Relaxed structures from a DFT study of Nb on N's site in free-standing monolayer h-BN

They can include metastable forms and reference structures, such as a clean host or a free molecule. Learned potentials proposed many of the starting structures, and made any amorphous part.

A slab (B81N80Nb, charge +2, net moment 2 μB), relaxed in r2SCAN+rVV10:
162
Lattice="22.4948 0 0 -11.2474 19.4811 0 0 0 16" pbc="T T F"
B 7.511 -0.002 7.019
B 10.002 -0.001 7.003
B 12.493 -0.001 7.001
B 14.984 -0.002 7.016
N 5.021 1.443 7.045
N 7.509 1.443 7.013
N 10.001 1.443 6.998
N 12.494 1.443 6.996
N 14.986 1.443 7.01
N 17.474 1.443 7.043
B 6.278 2.17 7.042
B 8.761 2.169 7.013
B 11.248 2.168 7.003
B 13.735 2.169 7.01
B 16.217 2.17 7.039
N 8.753 3.611 7.039
N 11.248 3.611 7.026
N 13.742 3.611 7.036
B 10.003 4.336 7.05
B 12.492 4.336 7.048
B 0 17.312 7.04
N -2.497 18.757 7.017
N 0 18.756 7.008
N 2.497 18.757 7.014
N 4.994 18.757 7.048
N 2.551 1.427 7.137
N 19.944 1.427 7.136
B 3.808 2.171 7.107
B 18.687 2.171 7.105
N 6.258 3.611 7.084
N 16.238 3.611 7.081
B 7.514 4.337 7.08
B 14.981 4.337 7.077
N 7.504 5.776 7.129
N 10 5.777 7.093
N 12.495 5.777 7.091
N 14.991 5.776 7.125
B 8.756 6.501 7.129
B 11.248 6.501 7.113
B 13.739 6.501 7.127
N -2.5 14.424 7.144
N 0 14.423 7.131
N 2.5 14.424 7.142
B -3.747 15.146 7.139
B -1.249 15.146 7.11
B 1.249 15.146 7.109
B 3.748 15.146 7.137
N -3.749 16.591 7.093
N -1.249 16.59 7.063
N 1.25 16.59 7.061
N 3.749 16.591 7.09
B -4.991 17.309 7.102
B -2.495 17.311 7.053
B 2.496 17.311 7.05
B 4.992 17.309 7.099
N -4.994 18.757 7.051
B -6.226 19.476 7.071
B 6.226 19.476 7.069
N 3.761 3.605 7.226
N 18.734 3.605 7.225
B 5.027 4.339 7.172
B 17.468 4.339 7.169
N 5.007 5.772 7.221
N 17.488 5.772 7.219
B 6.264 6.501 7.185
B 16.231 6.501 7.182
N 6.254 7.938 7.213
N 8.751 7.941 7.173
N 11.248 7.942 7.16
N 13.744 7.942 7.171
N 16.242 7.938 7.21
B 5.009 8.661 7.243
B 7.506 8.664 7.204
B 10.001 8.664 7.185
B 12.495 8.664 7.184
B 14.989 8.664 7.201
B 17.487 8.661 7.241
N -5.002 10.099 7.24
N 5.002 10.099 7.242
N 7.502 10.105 7.228
N 9.999 10.107 7.225
N 12.496 10.107 7.224
N 14.993 10.105 7.226
B -3.753 10.82 7.239
B -1.251 10.818 7.247
B 1.251 10.818 7.247
B 3.753 10.82 7.24
B 6.254 10.824 7.234
B 8.751 10.826 7.238
B 11.248 10.827 7.242
B 13.744 10.826 7.237
B 16.242 10.824 7.233
N -6.251 12.268 7.233
N -3.75 12.261 7.213
N -1.25 12.256 7.205
N 1.25 12.256 7.205
N 3.751 12.261 7.213
N 6.252 12.268 7.233
B -7.5 12.988 7.249
B -5 12.983 7.21
B -2.5 12.982 7.187
B 0 12.981 7.18
B 2.5 12.982 7.186
B 5 12.983 7.209
B 7.501 12.988 7.249
N -5 14.428 7.184
N 5 14.428 7.182
B -6.246 15.145 7.204
B 6.246 15.145 7.202
N -6.248 16.594 7.173
N 6.248 16.594 7.17
B -7.487 17.303 7.218
B 7.487 17.303 7.216
N -7.489 18.755 7.167
N 7.49 18.755 7.165
B -8.709 19.461 7.243
B 8.709 19.462 7.241
B 3.769 6.499 7.284
B 18.726 6.499 7.283
N -3.753 7.93 7.276
N -1.251 7.921 7.331
N 1.252 7.921 7.331
N 3.753 7.93 7.277
B -2.507 8.657 7.292
B 0 8.655 7.312
B 2.507 8.657 7.293
N -2.501 10.092 7.263
N 0 10.088 7.271
N 2.501 10.092 7.263
N 8.751 12.272 7.262
N 11.248 12.274 7.278
N 13.744 12.272 7.262
B 9.999 12.989 7.286
B 12.496 12.989 7.286
N -7.502 14.437 7.252
N 7.502 14.437 7.251
N 10 14.442 7.318
N 12.495 14.442 7.319
B -8.748 15.152 7.293
B 8.749 15.152 7.292
B 11.248 15.152 7.345
N -8.752 16.611 7.307
N 8.752 16.611 7.305
B 1.397 2.121 7.437
B 21.097 2.121 7.439
B 0 4.344 7.428
B 2.549 4.339 7.382
B 19.946 4.339 7.382
N -2.505 5.759 7.366
N 0 5.752 7.396
N 2.506 5.759 7.366
B -1.262 6.496 7.368
B 1.262 6.496 7.368
N 11.248 16.617 7.398
B -9.996 17.316 7.38
B 9.996 17.316 7.379
N -9.997 18.805 7.432
N 9.997 18.805 7.43
N -1.253 3.572 7.524
N 1.254 3.572 7.524
B 11.248 19.461 7.551
Nb 0.001 2.281 9.004

A slab (B81N80Nb, charge +2), relaxed in r2SCAN+rVV10:
162
Lattice="22.4948 0 0 -11.2474 19.4811 0 0 0 16" pbc="T T F"
Nb -0.532 1.146 7.163
B 1.254 2.167 8.251
N 2.482 1.433 8.435
N 1.232 3.597 8.437
B 3.756 2.168 8.506
N 3.743 3.604 8.489
B 2.506 4.333 8.501
B 5.005 4.332 8.548
B 2.536 -0.002 8.627
B 17.481 0.006 8.624
N 4.992 1.443 8.586
N 17.496 1.451 8.646
N 20.008 1.456 8.583
B 6.253 2.168 8.608
N 6.245 3.607 8.585
B 7.5 4.331 8.623
B 0.018 4.362 8.637
N 2.496 5.767 8.571
N 4.997 5.769 8.568
N 7.496 5.771 8.625
B 1.261 6.507 8.641
B 3.755 6.496 8.584
B 6.251 6.494 8.605
N 3.749 7.934 8.615
N 6.248 7.934 8.621
B 5.002 8.658 8.623
B 7.499 8.655 8.648
N 5 10.099 8.637
B 6.25 10.818 8.643
N 6.251 12.264 8.642
B 5.001 12.984 8.646
B 7.499 12.976 8.649
N 5.004 14.432 8.64
N 7.502 14.427 8.635
B 6.25 15.143 8.628
B 8.75 15.129 8.64
N 6.257 16.597 8.614
N 8.755 16.591 8.601
B 4.997 17.316 8.635
B 7.495 17.301 8.6
B 10.004 17.267 8.611
N 5.005 18.766 8.639
N 7.505 18.764 8.594
N 10.015 18.764 8.562
B 8.724 19.467 8.603
B 5.016 0.002 8.652
B 7.506 0.003 8.686
B 10 0.003 8.705
B 12.495 0.004 8.701
B 14.99 0.005 8.673
N 7.495 1.444 8.653
N 9.996 1.445 8.694
N 12.496 1.446 8.709
N 14.996 1.448 8.697
B 8.749 2.168 8.669
B 11.244 2.168 8.706
B 13.738 2.171 8.717
B 16.228 2.177 8.7
B 18.706 2.195 8.651
B -1.297 2.262 8.732
N 8.745 3.608 8.659
N 11.244 3.609 8.711
N 13.743 3.611 8.74
N 16.242 3.613 8.743
B 9.995 4.331 8.688
B 12.49 4.333 8.736
N 0.003 5.777 8.692
N 9.995 5.772 8.693
B 8.747 6.493 8.663
B 11.243 6.494 8.727
N 1.252 7.938 8.675
N 8.746 7.934 8.669
N 11.245 7.935 8.734
B 0.005 8.666 8.736
B 2.505 8.663 8.652
B 9.996 8.654 8.704
N 0.003 10.102 8.742
N 2.502 10.102 8.669
N 7.498 10.098 8.653
N 9.997 10.097 8.705
B 1.254 10.826 8.707
B 3.753 10.823 8.654
B 8.748 10.814 8.676
B 11.246 10.813 8.737
N 1.254 12.267 8.71
N 3.753 12.266 8.658
N 8.749 12.261 8.67
N 11.248 12.259 8.733
B 0.004 12.989 8.74
B 2.503 12.988 8.683
B 9.999 12.97 8.694
N 0.004 14.433 8.733
N 2.505 14.433 8.681
N 10.001 14.423 8.677
B 11.252 15.122 8.715
B 1.253 15.154 8.705
B 3.751 15.151 8.658
N -1.247 16.598 8.736
N 1.255 16.598 8.701
N 3.756 16.599 8.656
N 11.254 16.585 8.702
B -4.99 17.316 8.747
B -2.494 17.319 8.736
B 0.003 17.319 8.715
B 2.5 17.319 8.68
N -7.493 18.759 8.687
N -4.997 18.761 8.695
N -2.498 18.762 8.71
N 0.002 18.762 8.708
N 2.503 18.764 8.684
B -11.187 19.389 8.714
N -1.255 3.649 8.802
N 18.741 3.618 8.75
B 14.982 4.338 8.761
B 17.473 4.348 8.773
B 19.965 4.373 8.812
N -2.507 5.789 8.821
N 12.493 5.773 8.75
N 14.992 5.775 8.791
N 17.49 5.779 8.816
B -1.252 6.512 8.781
B 13.738 6.497 8.781
B 16.233 6.504 8.816
B 18.73 6.515 8.827
N -3.753 7.945 8.834
N -1.248 7.939 8.785
N 13.743 7.937 8.793
N 16.242 7.94 8.831
B -2.502 8.668 8.816
B 12.493 8.656 8.767
B 14.99 8.66 8.817
B 17.488 8.667 8.837
N -5 10.104 8.836
N -2.498 10.103 8.811
N 12.496 10.098 8.77
N 14.995 10.1 8.819
B -3.749 10.826 8.825
B -1.248 10.827 8.779
B 13.745 10.816 8.797
B 16.244 10.821 8.83
N -6.247 12.264 8.824
N -3.747 12.267 8.816
N -1.246 12.267 8.773
N 13.748 12.26 8.795
B -4.996 12.985 8.819
B -2.496 12.989 8.792
B 12.499 12.97 8.766
B 15 12.976 8.811
N -7.493 14.422 8.804
N -4.996 14.43 8.806
N -2.497 14.432 8.779
N 12.5 14.421 8.762
B -6.242 15.144 8.801
B 13.757 15.126 8.788
B -3.744 15.151 8.785
B -1.246 15.154 8.751
N -8.737 16.578 8.788
N -6.246 16.594 8.778
N -3.747 16.597 8.759
B -7.484 17.305 8.765
B 12.52 17.266 8.777
N -9.965 18.733 8.78

A slab (B81N80Nb, charge +2, net moment 4 μB), relaxed in r2SCAN+rVV10:
162
Lattice="22.4948 0 0 -11.2474 19.4811 0 0 0 16" pbc="T T F"
B 12.493 0 6.937
B 14.987 0 6.905
N 12.497 1.444 6.943
N 14.995 1.444 6.933
N 17.491 1.443 6.941
B 3.746 15.147 6.948
N 3.749 16.594 6.92
N 6.249 16.593 6.945
B 2.494 17.314 6.926
B 4.992 17.31 6.911
N 2.498 18.759 6.913
N 4.998 18.76 6.893
N 7.495 18.755 6.949
B 6.231 19.476 6.908
B 9.998 0 6.991
N 7.502 1.445 7.028
N 9.999 1.444 6.977
N 19.984 1.429 6.96
B 6.268 2.171 7.04
B 8.757 2.168 6.991
B 11.248 2.167 6.961
B 13.74 2.168 6.952
B 16.228 2.169 6.969
B 18.707 2.171 7.01
N 6.257 3.61 7.005
N 8.753 3.61 6.978
N 11.25 3.61 6.971
N 13.749 3.609 6.988
N 16.248 3.607 7.045
B 5.025 4.342 7.015
B 7.513 4.336 6.983
B 10.004 4.334 6.975
B 12.497 4.333 6.991
B 14.989 4.334 7.039
N 5.006 5.776 6.999
N 7.505 5.776 6.976
N 10.003 5.775 6.985
N 12.5 5.774 7.021
B 3.769 6.508 7.028
B 6.263 6.502 6.983
B 8.757 6.499 6.982
B 11.251 6.498 7.012
N 3.754 7.939 7.028
N 6.254 7.94 6.986
N 8.753 7.94 6.994
N 11.251 7.939 7.036
B 5.009 8.665 7.001
B 7.507 8.663 6.99
B 10.003 8.661 7.022
N 5.002 10.102 6.999
N 7.503 10.104 6.998
N 10.001 10.104 7.042
B 3.752 10.823 7.015
B 6.254 10.824 6.993
B 8.752 10.823 7.024
N 3.749 12.264 6.997
N 6.251 12.267 6.989
N 8.751 12.268 7.037
B 2.498 12.984 7.008
B 4.999 12.984 6.979
B 7.5 12.983 7.009
N -0.002 14.427 7.043
N 2.498 14.428 6.978
N 4.999 14.428 6.959
N 7.501 14.432 7.006
B 1.247 15.149 6.991
B 6.246 15.143 6.967
N -1.253 16.594 7.037
N 1.248 16.593 6.962
B -0.003 17.315 6.985
B 7.489 17.299 6.983
N -2.502 18.76 7.038
N -0.002 18.759 6.966
B 8.717 19.453 7.024
B 7.504 0.001 7.063
N 5.007 1.445 7.105
B 3.792 2.179 7.125
N 3.761 3.611 7.066
B 17.479 4.333 7.145
B 2.543 4.357 7.089
N 2.507 5.777 7.077
N 14.998 5.772 7.091
B 1.262 6.504 7.144
B 13.745 6.497 7.069
N 1.252 7.93 7.131
N 13.748 7.937 7.101
B 2.507 8.663 7.068
B 12.498 8.66 7.08
N 0 10.093 7.144
N 2.5 10.098 7.054
N 12.499 10.103 7.108
B 1.25 10.822 7.083
B 11.249 10.822 7.087
N -1.251 12.261 7.131
N 1.249 12.261 7.054
N 11.248 12.269 7.117
B -2.501 12.985 7.148
B -0.002 12.985 7.076
B 9.999 12.983 7.088
N -2.503 14.429 7.123
N 9.998 14.434 7.115
B -3.75 15.15 7.149
B -1.252 15.15 7.067
B 8.746 15.142 7.059
N -3.754 16.596 7.127
N 8.749 16.599 7.064
B -2.5 17.315 7.067
N -5.002 18.762 7.13
B 5.011 0.001 7.162
N 2.515 1.442 7.246
B 21.137 2.152 7.203
N 1.262 3.618 7.171
N 18.75 3.596 7.185
N 0.003 5.76 7.244
N 17.497 5.765 7.209
B 16.238 6.496 7.16
N -1.249 7.924 7.249
N 16.247 7.933 7.183
B -2.503 8.658 7.244
B 0.002 8.659 7.176
B 14.994 8.659 7.15
B 17.491 8.657 7.217
N -4.999 10.097 7.212
N -2.5 10.093 7.211
N 14.996 10.101 7.17
B -3.752 10.821 7.206
B -1.251 10.821 7.164
B 13.746 10.822 7.152
B 16.244 10.822 7.196
N -6.251 12.266 7.204
N -3.751 12.263 7.187
N 13.745 12.268 7.181
B -5.001 12.985 7.196
B 12.496 12.983 7.17
B 14.994 12.986 7.206
N -7.504 14.436 7.232
N -5.003 14.431 7.192
N 12.493 14.436 7.215
B -6.25 15.148 7.218
B 11.245 15.142 7.193
B 13.743 15.148 7.25
N -6.255 16.599 7.223
B -4.997 17.315 7.162
B 9.989 17.295 7.171
N 9.986 18.777 7.209
B 19.966 4.329 7.34
B 0.022 4.351 7.271
N -2.494 5.751 7.339
B -1.253 6.498 7.289
B 18.735 6.493 7.268
N -3.748 7.926 7.254
N -8.759 16.608 7.301
N 11.241 16.605 7.255
B -7.496 17.31 7.267
B 12.489 17.306 7.329
N -7.505 18.766 7.258
B -8.729 19.474 7.32
B 1.379 2.232 7.36
N -1.22 3.556 7.439
N -10.017 18.796 7.424
B 11.212 19.424 7.443
Nb -0.186 1.942 9.107

A slab (B81N80Nb, net moment 2 μB), relaxed in r2SCAN+rVV10:
162
Lattice="22.4948 0 0 -11.2474 19.4811 0 0 0 16" pbc="T T F"
Nb -0.01 1.408 6.799
B 1.308 2.211 8.357
B 21.191 2.214 8.375
B 11.251 19.419 8.439
N 2.515 1.444 8.669
N 19.979 1.446 8.669
B 2.502 0 8.785
B 19.993 0 8.77
N -1.255 3.616 8.774
N 1.256 3.617 8.751
B 0.001 4.331 8.837
N -9.995 18.749 8.781
N 9.996 18.747 8.759
B 3.754 2.165 8.865
B 18.741 2.165 8.873
N 3.753 3.608 8.919
N 18.743 3.608 8.94
B -2.499 4.328 8.945
B 2.499 4.329 8.921
N 7.501 18.763 8.94
B 4.998 0.001 9.006
B 17.497 0.001 8.996
N 5.001 1.443 8.983
N 17.494 1.443 8.982
B 4.998 4.328 9.028
B 17.497 4.328 9.046
N 0.001 5.766 9.02
N 11.247 16.596 9.017
B -9.997 17.318 8.976
B 7.5 17.32 9.032
B 9.997 17.317 8.961
N -7.501 18.763 8.958
B 7.497 0 9.109
B 9.997 0 9.148
B 12.498 0 9.146
B 14.998 0 9.104
N 7.498 1.443 9.101
N 9.998 1.443 9.145
N 12.497 1.443 9.145
N 14.997 1.443 9.101
B 6.248 2.165 9.052
B 8.748 2.164 9.128
B 11.248 2.164 9.149
B 13.747 2.164 9.13
B 16.246 2.165 9.057
N 6.249 3.607 9.063
N 8.748 3.607 9.133
N 13.747 3.607 9.138
N 16.246 3.607 9.075
B 7.498 4.329 9.113
B 14.997 4.329 9.123
N -2.499 5.769 9.071
N 2.5 5.769 9.051
N 4.999 5.771 9.09
N 7.498 5.772 9.134
N 14.997 5.772 9.147
N 17.497 5.77 9.11
B -3.747 6.49 9.121
B -1.249 6.488 9.085
B 1.25 6.489 9.074
B 3.748 6.491 9.101
B 6.248 6.492 9.131
B 16.248 6.492 9.148
N 1.25 7.932 9.144
N 9.998 14.433 9.142
N 12.497 14.433 9.15
B -8.748 15.155 9.136
B 6.25 15.154 9.141
B 8.748 15.155 9.121
B 11.247 15.156 9.11
N -8.748 16.597 9.072
N -6.251 16.598 9.116
N 3.75 16.596 9.14
N 6.251 16.598 9.098
N 8.748 16.596 9.053
B -7.5 17.321 9.052
B -5 17.318 9.117
B 2.5 17.317 9.146
B 5 17.318 9.103
N -5.001 18.761 9.083
N -2.5 18.76 9.14
N 2.501 18.76 9.136
N 5.001 18.76 9.072
N 11.248 3.607 9.153
B 9.998 4.329 9.15
B 12.498 4.329 9.153
N 9.998 5.772 9.159
N 12.497 5.772 9.164
B 8.748 6.494 9.157
B 11.248 6.494 9.169
B 13.748 6.494 9.166
N -3.748 7.934 9.168
N -1.249 7.932 9.152
N 3.749 7.934 9.151
N 6.248 7.936 9.161
N 8.748 7.937 9.173
N 11.248 7.937 9.181
N 13.747 7.937 9.182
N 16.247 7.936 9.178
B -4.998 8.657 9.184
B -2.498 8.655 9.175
B 0 8.654 9.163
B 2.499 8.655 9.162
B 4.998 8.657 9.167
B 7.498 8.658 9.175
B 9.998 8.659 9.183
B 12.498 8.659 9.188
B 14.997 8.658 9.188
N -4.998 10.1 9.199
N -2.499 10.099 9.196
N 0 10.098 9.188
N 2.499 10.099 9.185
N 4.999 10.1 9.184
N 7.498 10.102 9.186
N 9.998 10.102 9.19
N 12.497 10.102 9.195
N 14.997 10.102 9.199
B -6.248 10.823 9.201
B -3.748 10.822 9.2
B -1.249 10.821 9.195
B 1.25 10.821 9.19
B 3.749 10.822 9.187
B 6.248 10.823 9.186
B 8.748 10.824 9.189
B 11.248 10.824 9.193
B 13.747 10.824 9.198
N -6.248 12.267 9.199
N -3.749 12.265 9.2
N -1.25 12.264 9.197
N 1.25 12.264 9.192
N 3.749 12.265 9.187
N 6.249 12.266 9.184
N 8.748 12.267 9.184
N 11.248 12.268 9.186
N 13.747 12.267 9.194
B -7.498 12.989 9.19
B -4.999 12.988 9.195
B -2.499 12.987 9.195
B 0 12.986 9.192
B 2.5 12.987 9.186
B 4.999 12.988 9.18
B 7.498 12.989 9.176
B 9.998 12.99 9.174
B 12.497 12.99 9.18
N -7.499 14.433 9.168
N -5 14.432 9.179
N -2.5 14.43 9.184
N 0 14.43 9.183
N 2.5 14.43 9.175
N 5 14.432 9.164
N 7.499 14.432 9.152
B -6.25 15.155 9.158
B -3.75 15.153 9.173
B -1.25 15.152 9.178
B 1.25 15.152 9.174
B 3.75 15.152 9.16
N -3.75 16.596 9.151
N -1.25 16.595 9.166
N 1.25 16.595 9.162
B -2.5 17.317 9.153
B 0 17.316 9.162
N 0 18.76 9.155

A slab (B81N80Nb), relaxed in r2SCAN+rVV10:
162
Lattice="22.4948 0 0 -11.2474 19.4811 0 0 0 16" pbc="T T F"
N -2.501 5.785 6.994
N 17.496 5.773 7.046
B -3.75 6.5 7.003
B -1.244 6.497 7.04
N -3.749 7.942 6.99
N -1.246 7.941 7.03
N 16.246 7.937 7.021
B -4.999 8.661 6.997
B -2.496 8.661 7.004
B 14.995 8.658 7.038
N -4.998 10.103 6.99
N -2.496 10.104 7.013
N 14.996 10.101 7.016
B -6.248 10.823 6.994
B -3.747 10.825 7
B 13.746 10.822 7.035
N -6.246 12.265 6.986
N -3.746 12.268 7.008
N 13.747 12.265 7.015
B -7.496 12.986 6.99
B -4.996 12.988 6.995
B -2.496 12.989 7.046
B 12.497 12.987 7.049
N -7.494 14.427 6.981
N -4.995 14.431 7.004
N 12.498 14.43 7.039
B -8.742 15.148 6.996
B -6.244 15.153 6.994
B -3.745 15.154 7.048
N -8.737 16.587 6.988
N -6.243 16.596 7.021
B -7.492 17.32 7.034
N -1.246 3.652 7.081
B -2.497 4.347 7.053
B 17.499 4.332 7.131
N 0.005 5.78 7.144
N 14.996 5.772 7.109
B 13.745 6.493 7.118
B 16.246 6.494 7.056
N 13.745 7.936 7.083
B 0.004 8.66 7.094
B 12.495 8.657 7.105
N 0.003 10.104 7.094
N 12.495 10.1 7.08
B -1.246 10.825 7.056
B 1.252 10.824 7.145
B 11.246 10.821 7.114
N -1.246 12.268 7.071
N 11.247 12.265 7.104
B 0.003 12.989 7.122
N -2.495 14.432 7.067
N 0.004 14.433 7.144
B -1.246 15.154 7.119
B 11.251 15.153 7.127
N -3.745 16.596 7.086
N -1.246 16.597 7.15
B -9.981 17.309 7.052
B -4.995 17.319 7.085
B -2.497 17.318 7.139
N -9.957 18.74 7.083
N -7.489 18.76 7.14
B 2.512 0.001 7.245
B 5 0 7.205
B 7.498 0 7.199
B 9.998 0.001 7.212
B 12.499 0.002 7.24
N 9.994 1.444 7.236
N 12.497 1.445 7.238
B 11.244 2.165 7.234
B 13.747 2.166 7.232
N 11.244 3.608 7.226
N 13.747 3.609 7.199
N 16.249 3.61 7.187
N 18.751 3.611 7.174
B 0.007 4.339 7.246
B 9.991 4.327 7.241
B 12.494 4.329 7.196
B 14.997 4.33 7.163
N 9.993 5.77 7.228
N 12.495 5.772 7.166
B 1.251 6.495 7.21
B 8.741 6.49 7.248
B 11.243 6.492 7.183
N 1.251 7.939 7.166
N 8.744 7.933 7.226
N 11.245 7.935 7.156
B 2.5 8.657 7.204
B 7.493 8.654 7.24
B 9.994 8.655 7.181
N 2.501 10.102 7.188
N 4.998 10.098 7.236
N 7.497 10.098 7.224
N 9.996 10.099 7.163
B 3.75 10.822 7.215
B 6.247 10.82 7.232
B 8.746 10.82 7.193
N 1.253 12.268 7.154
N 3.752 12.267 7.218
N 6.25 12.265 7.236
N 8.749 12.265 7.195
B 2.502 12.989 7.196
B 5.001 12.988 7.24
B 7.5 12.987 7.23
B 9.999 12.987 7.159
N 2.503 14.433 7.215
N 10.001 14.431 7.183
B 1.253 15.154 7.192
N 1.254 16.597 7.214
N 11.253 16.597 7.172
B 0.003 17.318 7.194
N -4.996 18.76 7.159
N -2.498 18.761 7.183
N 0.002 18.761 7.217
B 15 0.003 7.288
N 4.981 1.439 7.307
N 7.489 1.442 7.253
N 15 1.446 7.262
N 17.502 1.448 7.329
B 6.232 2.16 7.301
B 8.74 2.163 7.254
B 16.249 2.169 7.256
B 18.746 2.177 7.336
N 6.236 3.603 7.34
N 8.741 3.606 7.27
B 7.487 4.324 7.301
N 2.487 5.758 7.309
N 4.989 5.764 7.34
N 7.491 5.768 7.292
B 3.737 6.481 7.303
B 6.239 6.486 7.301
N 3.744 7.929 7.256
N 6.244 7.931 7.269
B 4.994 8.652 7.255
N 5.003 14.432 7.263
N 7.502 14.432 7.259
B 3.753 15.154 7.254
B 6.253 15.153 7.287
B 8.753 15.152 7.253
N 3.754 16.598 7.279
N 6.254 16.598 7.332
N 8.756 16.597 7.327
B 2.503 17.319 7.254
B 5.003 17.319 7.319
B 10.009 17.31 7.336
N 2.503 18.762 7.263
N 5.004 18.763 7.333
B 17.502 0.003 7.369
B 20.006 0.006 7.441
B 3.714 2.15 7.419
B 2.47 4.306 7.42
B 4.98 4.318 7.379
B 7.504 17.32 7.368
N 7.505 18.763 7.421
N 2.463 1.423 7.509
N 20.008 1.456 7.475
B -1.265 2.303 7.541
N 1.215 3.585 7.509
N 3.73 3.596 7.452
N 10.016 18.763 7.477
B -11.135 19.397 7.544
B 1.182 2.125 7.837
Nb -0.564 1.118 9.019

A slab (B81N80Nb, net moment 4 μB), relaxed in r2SCAN+rVV10:
162
Lattice="22.4948 0 0 -11.2474 19.4811 0 0 0 16" pbc="T T F"
B 9.993 0 6.748
B 12.493 -0.001 6.706
B 14.991 -0.002 6.739
N 12.497 1.443 6.733
N 5 10.101 6.726
N 7.502 10.105 6.746
B 3.747 10.818 6.723
B 6.25 10.823 6.721
N 1.245 12.26 6.733
N 3.746 12.262 6.687
N 6.249 12.266 6.705
B 2.495 12.982 6.692
B 4.996 12.984 6.684
B 7.499 12.988 6.747
N -0.006 14.427 6.723
N 2.494 14.426 6.668
N 4.995 14.427 6.677
B 1.243 15.148 6.684
B 3.744 15.148 6.667
B 6.245 15.148 6.722
N -1.257 16.594 6.745
N 1.243 16.592 6.674
N 3.744 16.592 6.671
N 6.242 16.591 6.747
B -0.007 17.315 6.704
B 2.493 17.314 6.673
B 4.993 17.313 6.719
N -0.005 18.759 6.707
N 2.495 18.758 6.691
N 9.999 1.444 6.756
N 14.995 1.441 6.785
B 8.75 2.167 6.798
B 11.248 2.165 6.75
B 13.747 2.164 6.775
N 8.754 3.61 6.795
N 11.253 3.609 6.772
N 13.752 3.607 6.817
B 7.505 4.333 6.83
B 10.003 4.331 6.782
B 12.502 4.33 6.804
N 7.506 5.776 6.807
N 10.005 5.775 6.79
N 12.504 5.773 6.832
B 6.255 6.498 6.82
B 8.754 6.497 6.789
B 11.254 6.496 6.815
N 3.753 7.938 6.825
N 6.254 7.94 6.775
N 8.754 7.941 6.781
N 11.253 7.94 6.832
B 2.5 8.652 6.836
B 5.002 8.659 6.771
B 7.503 8.661 6.763
B 10.003 8.662 6.807
N 2.498 10.096 6.77
N 10.002 10.106 6.817
B 1.247 10.816 6.782
B 8.752 10.827 6.781
N -1.253 12.261 6.816
N 8.751 12.271 6.79
B -2.503 12.985 6.846
B -0.005 12.982 6.755
N -2.506 14.43 6.821
N 7.497 14.431 6.761
B -1.256 15.15 6.761
B -2.506 17.317 6.799
B 7.488 17.309 6.85
N -2.505 18.761 6.793
N 4.992 18.756 6.756
B 7.494 0.003 6.861
N 7.502 1.446 6.851
N 17.49 1.437 6.915
B 6.256 2.17 6.922
B 16.244 2.161 6.871
N 6.259 3.613 6.9
N 16.252 3.603 6.924
B 15.002 4.327 6.884
N 5.009 5.778 6.89
N 15.003 5.77 6.916
B 3.757 6.497 6.904
B 13.753 6.494 6.883
N 1.252 7.928 6.921
N 13.752 7.938 6.906
B 0.002 8.648 6.922
B 12.502 8.661 6.878
B 15.002 8.658 6.947
N -2.498 10.093 6.924
N -0.001 10.092 6.851
N 12.501 10.105 6.901
B -3.747 10.819 6.933
B -1.25 10.816 6.863
B 11.251 10.828 6.872
B 13.749 10.828 6.944
N -3.752 12.264 6.905
N 11.249 12.273 6.901
B -5.001 12.991 6.936
B 9.999 12.994 6.863
N -5.005 14.436 6.932
N 9.997 14.438 6.904
B -3.755 15.155 6.872
B 8.744 15.152 6.851
N -3.757 16.598 6.865
N 8.74 16.593 6.902
B -5.006 17.323 6.94
N -5.005 18.766 6.943
N 7.482 18.75 6.916
B 6.237 19.476 6.858
B 4.995 0.01 7.043
N 5.011 1.451 7.027
B 5.012 4.337 6.965
B 17.504 4.32 7.015
N 2.512 5.778 7.01
N 17.504 5.763 7.022
B -3.736 6.477 7.05
B 1.257 6.484 7.024
B 16.254 6.488 6.971
N -3.742 7.923 7.01
N -1.244 7.921 6.993
N 16.252 7.932 6.975
B -2.493 8.647 6.977
B -4.992 8.651 6.985
N -4.996 10.097 6.967
N 14.999 10.103 6.959
B -6.246 10.824 6.966
N -6.251 12.27 6.968
N 13.746 12.273 6.971
B -7.501 12.997 6.986
B 12.496 12.997 6.962
N -7.506 14.443 7.014
N 12.493 14.442 7.014
B -8.756 15.171 7.05
B -6.255 15.163 6.986
B 11.244 15.164 7.003
N -6.259 16.607 7.007
B 18.734 2.153 7.061
N 3.774 3.622 7.118
N 18.753 3.593 7.103
N -2.486 5.747 7.114
N 0.01 5.752 7.133
B -1.238 6.475 7.082
N -8.763 16.619 7.118
N 11.239 16.608 7.096
B -7.508 17.335 7.093
B 9.982 17.312 7.053
N -7.51 18.778 7.147
B 8.715 19.462 7.105
N 19.97 1.419 7.194
B 3.772 2.178 7.173
B -2.479 4.298 7.184
B 2.523 4.342 7.165
B -10.014 17.349 7.184
N 9.964 18.749 7.192
B 2.498 0.035 7.325
N -1.226 3.562 7.344
B 0.03 4.311 7.317
N -10.026 18.802 7.347
N 2.545 1.47 7.417
N 1.296 3.634 7.412
B 21.183 2.111 7.547
B 11.169 19.453 7.548
B 1.383 2.243 7.854
Nb -0.025 1.429 9.333
